DFT results

According to r2SCAN+rVV10, the reaction AlCH3(g) + H* → AlH(CH3)* (insertion in a surface bond) at a surface Si atom on H-covered 3C-SiC(001)-2×1 (1.52 nm² cell) has a d(Al–Si) at the TS (bond formed) of 2.49 Å, a d(Al–H) at the TS (bond formed) of 1.65 Å, a TS bond length of the Si–H bond that is cleaved of 1.85 Å and a lower bound on the TS imaginary frequency of 594 cm-1.